{"compound": "a free-standing (001) film of 6 cation layers cut from polar orthorhombic (Pca21) HfO2", "system": "polar axis c, at +1.5% biaxial strain, with 1 × (OH⁻ added on the positive face and H⁺ added on the negative face) per 27 Å² cell", "method": "r2SCAN+rVV10", "remark": "not checked against measurements", "effective coordination number in cation layer 1 (counted from the polarization's positive face)": 5.5, "effective coordination number in cation layer 2 (counted from the polarization's positive face)": 6.8, "effective coordination number in cation layer 3 (counted from the polarization's positive face)": 6.8, "effective coordination number in cation layer 4 (counted from the polarization's positive face)": 6.8, "effective coordination number in cation layer 5 (counted from the polarization's positive face)": 6.6, "effective coordination number in cation layer 6 (counted from the polarization's positive face)": 5.7}
{"compound": "t-ZrO2 (110) slab in vacuum (P42/nmc, 4 cation layers)", "system": "indexed with a = 3.6 Å, b = 3.6 Å, c = 5.2 Å, coverage of 2 H2O per 26 Å² on each surface", "method": "r2SCAN+rVV10", "remark": "not checked against measurements", "effective coordination number in cation layer 1 (counted from the surface, mean of both faces)": 7.6, "effective coordination number in cation layer 2 (counted from the surface, mean of both faces)": 6.3}